{"compound": "Na2Zn2S3", "space_group": "P21/c", "system": "(010) surface, 10.6 Å film", "method": "HSE06@PBE", "EA [eV]": 2.32}
{"compound": "orthorhombic Sb2Se3", "space_group": "Pnma", "system": "sheet, 2 layers", "method": "TPSS", "EA [eV]": 4.21, "measured": "Sb2Se3 (Pnma): electron affinity 4.15 eV"}